At the DFT (PBE) level, LiMnAsO₄ (lithium manganese arsenate) [I4̄, No. 82] shows a net magnetic moment of 0.7 μB per atom.
According to DFT (r2SCAN), a neutral V_{Ru} center in RuCuAl₄ [R3̄m, No. 166] (24 atoms per supercell, pure elements as reference) (remark: doubtful: it includes the strain energy of another functional's geometry) has a formation energy of 1.9 eV.
According to PET-MAD-S 1.6 (machine-learned potential), Al2PAs [C2] has a shear modulus (Hill average) of 43.54 GPa and a Young's modulus (Hill average) of 108.8 GPa.
According to optB86b-vdW, HfSeTe [P3m1, No. 156] has a volume of 27 Å³ per atom.